Calculated properties

Within r²SCAN, the (101) surface of Ni2TlSe2 (I4/mmm) (11.0 Å film) is found to have a work function of 4.95 eV.